First-principles data

Within HSE06 hybrid DFT, a Ga vacancy with added 3 H near the interface of amorphous Al2O3 on β-Ga2O3(-201) (2.3 Å into the β-Ga2O3 from interface 1) (remark: one site in one model; shallow levels aren't counted) is found to have a stable charge across the gap of β-Ga2O3 of 0.00 e.